When P on the Si site ($\mathrm{P_{Si}}$) in hexagonal TaSi$_2$ (P6$_2$22, hexagonal) is calculated with RPBE (remark: not checked against measurements), the formation energy relative to that of P's most stable site (extreme Ta-rich limit, where a native defect costs no energy) is 0.00 eV, the formation energy relative to that of P's most stable site (extreme Si-rich limit, where a native defect costs no energy) is 0.00 eV and the formation energy relative to that of P's most stable site (chemical potentials midway between their two extremes) is 0.00 eV.
When P on the Al site ($\mathrm{P_{Al}}$) in cubic Al$_3$Sc (Pm$\bar{3}$m, cubic) is calculated with r2SCAN (remark: not checked against measurements), the formation energy relative to that of P's most stable site (extreme Al-rich limit, where a native defect costs no energy) is 0.00 eV, the formation energy relative to that of P's most stable site (extreme Sc-rich limit, where a native defect costs no energy) is 0.00 eV and the formation energy relative to that of P's most stable site (chemical potentials midway between their two extremes) is 0.00 eV.